Simulation summary

Compound  Space group  Theory  Result
Li8CoN3  C2/m  r²SCAN shifted to the HSE06 gap  calculated absorption onset energy minus bandgap 0.01 eV; photon energy hν at the 10 per micron onset of direct absorption 2.11 eV; α_direct at λ = 589 nm 9.8 per μm; ideal solar conversion efficiency of a 0.5 micron thick PV cell without phonon-assisted absorption 31.7 %
Ta2MoSe6  C2/m  r²SCAN+rVV10  stiffness coefficient c44 33.3 GPa; stiffness coefficient c55 36.7 GPa; stiffness coefficient c66 23.8 GPa; stiffness coefficient c15 17.2 GPa; stiffness coefficient c25 2.6 GPa; stiffness coefficient c35 29.7 GPa
Ag6Ge2O7  P2_1  DFT-r2SCAN  Ag 4d orbital occupancy per atom 9.8; centroid of the occupied Ag 4d PDOS (E_VBM = 0) -2.68 eV; Ge 4s orbital occupancy per atom 0.5; centroid of the occupied Ge 4s PDOS (E_VBM = 0) -8.24 eV; Ge 4p orbital occupancy per atom 1.0; centroid of the occupied Ge 4p PDOS (E_VBM = 0) -5.27 eV
ZrNi2Al3  P6/mmm  DFT-r2SCAN  incompressibility 148 GPa
C15H11BrF3NO2S  P21  r²SCAN+rVV10  conduction-band effective mass 4.90 mₑ
Ba6Bi2AsS  P2_1/c  r²SCAN+rVV10  average Bader volume of Ba 34.7 Å3; average Bader volume of Bi 67.8 Å3; average Bader volume of As 46.1 Å3; average Bader volume of S 37.3 Å3
ZrFe4Ge2  Pnnm  DFT-r2SCAN  zirconium site moment -0.14 μB; germanium site moment -0.03 μB
KCOF3 (potassium trifluoromethanolate)  P2_1/c  DFT-r2SCAN  volume 14 Å3/atom
CaBi2ScO6  R3  DFT-r2SCAN  hole effective mass in the ab plane 4.2 mₑ; effective hole mass along the crystallographic c axis 6.2 mₑ
La3RhAu2  C2/m  DFT-r2SCAN  interband contribution to ε2 at 0.5 eV 44; interband contribution to ε2 at 0.75 eV 33; interband contribution to ε2 at 1 eV 35; interband contribution to ε2 at 1.25 eV 38; interband contribution to ε2 at 1.5 eV 37; interband contribution to ε2 at 2 eV 11
TbPdTl  P-62m  DFT-r2SCAN  unscreened free-carrier plasma energy ħω_p 3.58 eV; smallest eigenvalue of the unscreened plasma frequency tensor 2.75 eV; energy of the lowest-lying plasmon 11.41 eV; αs (opaque sample) 45 %; luminous transmittance T_lum for a 10 nm thin film 24 %; spectral extent of optical hyperbolicity 0.00 eV
CsZrBS4  P2_1/m  DFT-r2SCAN  conduction-band effective mass 1.50 mₑ
La3Au3Sb4  I-43d  r²SCAN+rVV10  La 5d orbital occupancy per atom 2.2; centroid of the occupied La 5d PDOS (E_VBM = 0) -2.50 eV; La 4f orbital occupancy per atom 0.2; centroid of the occupied La 4f PDOS (E_VBM = 0) -1.73 eV; Au 5d orbital occupancy per atom 9.5; centroid of the occupied Au 5d PDOS (E_VBM = 0) -4.90 eV
Rb2TeO4  Ama2  DFT-r2SCAN  electron effective mass along the c axis 0.63 mₑ; electron effective mass along the b axis 0.66 mₑ; electron effective mass along a 0.66 mₑ
Ag2ReCl6 (silver hexachlororhenate(IV))  R-3  r²SCAN+rVV10  mean Re spin magnetic moment including the spin polarization it induces 3 μB
InVSe3  P2_1/m  DFT-r2SCAN  mean Bader charge on indium atoms 1.14 e; mean Bader charge on vanadium atoms 1.36 e; mean Bader charge on selenium atoms -0.83 e
Cs2NaVS4  P2_1/m  r²SCAN+rVV10 shifted to the HSE06 gap  static refractive index n(0) 2.15; high-frequency relative permittivity 4.60; refractive index n (λ = 589 nm) 2.36; long-wavelength refractive-index anisotropy 0.036; double refraction for 589 nm light 0.050; photon energy hν at the 1 per micron onset of direct absorption 2.70 eV
Sr2Ca3As3  P63/mcm  r²SCAN+rVV10  volume 29 Å3/atom
KAmS2  R-3m  r²SCAN+rVV10  Am–S nearest-neighbor distance 2.80 Å; K–S nearest-neighbor distance 3.20 Å
Ni3RhSe4  P-43m  DFT-r2SCAN  interband contribution to ε2 at 3 eV 5.4; interband contribution to ε2 at 5 eV 6.2
PdAu3  Pmmn  DFT-r2SCAN  volume 17 Å3/atom
Zr2ZnSb  P2_1/m  DFT-r2SCAN  CIE 1976 lightness 73; CIELAB a* 0.00; CIELAB b* (+ yellow, − blue) 1; chroma C* 1
C6H26As2Mn3N8S6  P-1  r²SCAN+rVV10 shifted to the HSE06 gap  RI at 589 nm (vibration direction 18° from a) 1.94; refractive index n at 54° from [010] (λ = 589 nm) 2.04; refractive index n at 40° from [010] (λ = 589 nm) 2.09
MgMnNiRh  F-43m  DFT-r2SCAN  reflectance trough wavelength 420 nm; reflectance at the local minimum of the reflection spectrum 42 %